HSE06 run on ordered YTe0.5S0.5 (No. 166) finished: calculated Eg (with SOC) = 0.00 eV